Simulation summary

an isolated pair of neutral O and Zr atoms, lowest electronic state found, spin-unrestricted; scalar-relativistic r2SCAN (remark: spin-contaminated, so the true ground state's may differ); number of unpaired electrons (nα − nβ) at r = 0.7 Å 0.00; number of unpaired electrons (nα − nβ) at r = 0.8 Å 0.00
decomposition of adsorbed CH3C(CH2)N to adsorbed CH3C(CH)N and adsorbed H on the silicon-terminated (10-11) face of hexagonal MoSi2; r2SCAN+rVV10//rev-vdW-DF2 (remark: not checked against measurements); reaction energy with each species adsorbed separately -0.39 eV
1,3-dimethylimidazol-2-ylidene adsorbed on Mo(110), with half a layer of O in threefold hollows (2×1), coverage 0.89 per nm², intact; rev-vdW-DF2; length of the shortest adsorbate-to-surface C-Mo bond 2.29 Å
rutile cell of 8 TiO2 formula units with 1 Ti replaced with Pb and 2 H inserted interstitially, lowest-energy arrangement identified, zero stress, space group Cm (No. 8); r2SCAN+rVV10 (remark: not checked against measurements); average Ti bond length 1.926 Å; smallest nearest-neighbor distance around Ti 1.812 Å; effective CN of Ti atoms 5.2; maximum Ti displacement from the ideal position 0.54 Å; average Pb bond length 2.410 Å; smallest nearest-neighbor distance around Pb 2.343 Å